Simulation summary

Formula & Space group & System & Theory & Remark & Result \\
\hline
Nb$_{5}$Ta$_{3}$ & P4/mmm & neutral niobium-site vacancy (site 3 of 3), 32-atom host supercell & r²SCAN+SOC & - & density of states within about 0.4 eV of the Fermi level 1.306 states/eV per atom \\
NbS$_{2}$Se$_{2}$Sn & P$\bar{3}$m1 & iron incorporated on the tin sublattice, site fraction 1/4 & rVV10 & - & density of states within about 0.4 eV of the Fermi level 0.474 states/eV per atom; largest spin moment on one atom 1.266 μB \\
Sr2MgS3 & P-3m1 & (10-10) surface, 3.5 Å film & r2SCAN & - & computed smallest direct gap 1.525 eV \\
Ag$_{3}$CaIn & I4mm & (1 0 0) slab, d$_{slab}$ = 8.2 Å & HISS+SOC & - & work function 3.75 eV \\
N$_{6}$Nb$_{3}$Ta$_{5}$ & C2/m & - & r2SCAN & - & longitudinal speed of sound in a polycrystal 6.522 km/s; transverse speed of sound in a polycrystal 3.626 km/s; elastic Debye temperature 528.0 K \\
Cd3ZnS2Te2 & Pmm2 & neutral Cd vacancy (next to 4 Te), 32-atom cell & r2SCAN & doubtful: the moment doesn't fit the electron count, so bands are partly filled on this k-mesh & computed widest gap near the Fermi level 0.902 eV; computed gap between filled and empty levels 0.000 eV \\
CoGePd & P$\bar{6}$2m & - & r2SCAN & not the ground state & density of states within about 0.4 eV of the Fermi level 0.494 states/eV per atom; spin polarisation near the Fermi level -52.06 %; largest spin moment on one atom 1.555 μB \\
Ni5Si & - & (010) film, about 11 Å thick & HSE12s & - & net magnetic moment 0.74 μB per atom \\
Nb$_{3}$Ti & P4/mmm & zirconium incorporated on the titanium sublattice, site fraction 1/8 & r2SCAN & - & density of states within about 0.4 eV of the Fermi level 1.484 states/eV per atom \\
B$_{3}$Ba$_{4}$LiN$_{6}$ & Im$\bar{3}$m & - & r2SCAN & - & computed band gap 2.62 eV \\
CuRh2Se4 & I41/amd & Pt substituting for Rh, 1 in 8 & PET-OMAD-S (machine-learned potential) & - & substitution energy 0.02 eV \\
Pb$_{2}$SeSn$_{2}$Te$_{3}$ & R3m & antimony incorporated on the tellurium sublattice (next to 6 Sn), 8.33% Sb-doped & r2SCAN & - & lattice constant a 4.471 Å; lattice constant c 44.21 Å; mean distance from the doped site to its 6 nearest neighbours 3.086 Å; change in volume per atom -1.526 % \\
Al$_{3}$InN$_{2}$P$_{2}$ & P3m1 & - & SOGGA & - & density of states within about 0.2 eV of the Fermi level 0.104 states/eV per atom \\
Au$_{5}$Cu$_{3}$Sn$_{8}$ & P$\bar{3}$m1 & bismuth incorporated on the tin sublattice (site 4 of 4), site fraction 1/24 & r2SCAN & - & density of states within about 0.4 eV of the Fermi level 0.338 states/eV per atom \\
BaFeSi$_{3}$ & - & (100) film, slab thickness of about 8 Å, indexed in the ordered cell, Fe atoms nearest the surface replaced with Ni & r²SCAN-L & - & computed band gap 0.00 eV \\
CrMnTiV & P4mm & (1 1 0) slab, d$_{slab}$ = 6.1 Å & r2SCAN & doubtful & spin polarisation near the Fermi level -15.24 %; largest spin moment on one atom 3.146 μB \\